Calculated properties

We ran r2SCAN+rVV10 on the ligand transfer F* + Ga(NMe2)3 → NMe2* + GaF(NMe2)2, which hands NMe2 to a top Hf atom (originally bonded to 6 F) on HfF4 (100) surface (1.52 nm² surface cell) and found that its interatomic N-Hf distance in the activated complex (bond made by the reaction) is 2.06 Å, its interatomic Ga-F distance in the activated complex (bond made by the reaction) is 1.90 Å, its r(Ga-N) at the TS, bond broken is 2.70 Å, its r(F-Hf) at the TS, bond broken is 2.14 Å and its lower bound on ν‡, the imaginary frequency at the saddle point is 78 cm-1.
When the ligand transfer F* + Si(CH3)3(NMe2) → NMe2* + SiF(CH3)3, which hands NMe2 to a top Hf atom (originally bonded to 5 F and 1 O) on amorphous HfO2 with 6.7 F per nm² (1.19 nm² cell) is calculated with r2SCAN+rVV10 (remark: one patch of a glass that a learned potential made; the surface is metastable, as it has a lower form), the interatomic N-Hf distance in the activated complex (bond made by the reaction) is 2.16 Å, the interatomic Si-F distance in the activated complex (bond made by the reaction) is 1.77 Å, the r(Si-N) at the TS, bond broken is 2.51 Å, the r(F-Hf) at the TS, bond broken is 2.13 Å and the lower bound on ν‡, the imaginary frequency at the saddle point is 122 cm-1.